{"compound": "Cs2 I1 O12 Ta3", "space_group": "No. 212", "method": "HSE06", "theoretical E_gap [eV]": 4.26}
{"compound": "Mn1 Ni2 Pt3", "space_group": "No. 164", "system": "(0001) face", "method": "learned potential, on a structure that it relaxed and DFT didn't", "machine-learning force field (MLFF) adsorption energy ΔE_ads of O at a geometry relaxed only with the MLFF [eV]": 1.36}
{"compound": "Ca1 Ni3 O7", "space_group": "No. 148", "method": "r2SCAN+U+rVV10", "ΔEf [eV atom⁻¹]": -1.19}
{"compound": "Cu27 Se16", "space_group": "No. 6", "method": "r2SCAN", "net magnetization [μB/atom]": 0.00}
{"compound": "Ca3 Ge5 Lu2", "space_group": "No. 63", "system": "(010) face", "method": "r2SCAN", "electron work function [eV]": 1.91}
{"compound": "Si2C2H", "space_group": "No. 156", "system": "(01-17) face", "method": "r2SCAN+rVV10", "remark": "may be polar", "surface energy per unit area [J/m2]": 2.60}
{"compound": "Al5 Ga2 N6 O2 Rb1", "space_group": "No. 36", "system": "(010) face", "method": "r2SCAN+rVV10", "electron affinity (semilocal DFT) [eV]": -2.32, "ionisation energy I at the semilocal level [eV]": 1.22}
{"compound": "Be1 Mg13 P28 Si1 Sn13", "space_group": "No. 5", "method": "r2SCANh", "net magnetization [μB/atom]": 0.00}